First-principles data

Calculations on K2Li2HfTiN4 (space group I-42m, No. 121) with HSEsol (remark: doubtful: it includes the strain energy of another functional's geometry) yield a mixing enthalpy with respect to P-4m2 KLiTiN2 and P-4m2 KLiHfN2 of 4.686 meV atom⁻¹.